Q: What does r²SCAN, of the electrons alone, at long wavelengths give for Sr2Cu2ZrS5 [C2/m]?
A: The n is 2.798 and the Δn is 0.450.

Task: estimate the r²SCANh result for UV2O6 [P-31m].
Answer: theoretical electronic band gap 0.9 eV

Task: estimate the DFT-r2SCAN result for the (010) surface of Y2Ir5B4 [Fmmm].
Answer: WF 3.6 eV

Q: What does DFT-r2SCAN give for NaIrGe [P4/nmm]?
A: The formation energy per atom is -0.4 eV atom⁻¹.

Task: estimate the r²SCAN+rVV10 result for Ba8Ag7InTe8F8 [I-4m2].
Answer: magnetic moment 0.0 μB per atom

Task: estimate the the study of a defect (r²SCAN+rVV10, against HSE06's band edges) result for Li substituting for Zn in ordered Cd0.5Zn0.5Te [I-42d].
Answer: defect formation energy E_f (E_F at midgap, most favorable chemical potentials) 0.03 eV

Task: estimate the DFT-r2SCAN result for the (01-11) surface of GeSi7O16 [P3121].
Answer: surface formation energy 1.3 J/m2

Task: estimate the r²SCANh result for Ba16MoTe7O40 [P-1].
Answer: theoretical electronic band gap 3.8 eV

Q: What does the study of adsorption in HSE06 (starting from r²SCAN's structures) give for the (010) surface of In2Ga3P3S3 [Pmm2]?
A: The E_ads of CO (HSE06) is -0.36 eV.

Task: estimate the r²SCAN+rVV10 result for a neutral Zn-site vacancy in K2Zn3Te4 [Ibam].
Answer: vacancy-induced change in total magnetic moment 0.00 μ_B

Q: What does r²SCAN+rVV10 give for Ga2SiS [I-42d]?
A: The V/N is 21 Å³ per atom.

Task: estimate the DFT-r2SCAN result for the Y2In (012) surface [Pnma].
Answer: WF 3.6 eV

Q: What does r²SCAN+rVV10 give for Pb4SnSe5 [R-3m]?
A: The compression modulus is 55 GPa.

Q: What does DFT-r2SCAN give for SrTa4O11 [P6322]?
A: The shear elastic modulus is 37 GPa and the E-modulus is 103 GPa.

Task: estimate the DFT-r2SCAN result for the Cu3Au-type MnPt3 (111) surface (remark: on (111), with the saddle 0.01 eV below the gas).
Answer: dissociative adsorption barrier of gas-phase H2 (r2SCAN) 0 eV

Q: What does DFT-PBEsol give for a neutral Nd-site vacancy in Nd4MgIr [F-43m] (remark: 4f moments left out)?
A: The vacancy-induced change in total magnetic moment is 0.00 μ_B.

Q: What does DFT-PBEsol give for Hf4CoAg [P4/mmm] (remark: the magnetic order is undecided)?
A: The magnetic moment is 0.0 μB per atom.

Q: What does r²SCAN+rVV10 give for PrScSi [I4/mmm]?
A: The proportion of the equilibrium crystal habit covered by {001} faces is 31.2 %.

Q: What does DFT-r2SCAN give for the AgPSe (100) surface [Pnma]?
A: The WF is 4.5 eV.

Q: What does r²SCAN+U give for Bi2Mn13Al4Ge2O28 [C2/m]?
A: The shear elastic modulus is 52 GPa and the E-modulus is 139 GPa.

Q: What does DFT-r2SCAN give for Ti2CuSi2 [P4/mbm]?
A: The V/N is 14 Å³ per atom.

Task: estimate the DD-r²SCANH with spin-orbit coupling result for SnGeO4 [P21/c].
Answer: DD-r²SCANH direct–fundamental gap difference E_g,dir − E_g 0.00 eV

Task: estimate the DFT-r2SCAN result for Cu2Au3 [I4/mmm].
Answer: magnetic moment 0.0 μB per atom

Task: estimate the r²SCAN+rVV10 result for Ni3Sn4 [C2/m].
Answer: magnetic moment 0.0 μB per atom